First-principles data

G₀W₀@r2SCAN gives tetragonal BaO2 (I4/mmm) (start: r²SCAN, carriers: holes) a G₀W₀ quasiparticle hole mass in the direction of smallest mass of 1.38 m₀, a mh* (G0W0, heaviest direction) of 5.81 m₀, an assured hole density-of-states effective mass (G0W0) of 3.42 m₀, a G0W0 Fermi surface complexity factor for holes of 1.6 and an assured Nv*K* for holes from single-shot GW of 1.6.